Calculations on BrI₂Lu (space group P2₁/m) with r2SCAN+D3(BJ) yield a shortest distance from I to its first shell of neighbours of 2.994 Å and a longest distance from I to its first shell of neighbours of 3.027 Å.